Simulation summary

| formula | symmetry | system | theory | result |
|---|---|---|---|---|
| RbAgCuBr4 | P4_2/mmc | +2% biaxial strain in the (100) plane | RPBE | cell volume per atom 38.3 Å³/atom |
| ordered SnS0.5Se1.5 | P-3m1 | -2% uniaxial strain along [1-100] | PBE+D3(BJ) | theoretical E_g^dir 0.841 eV |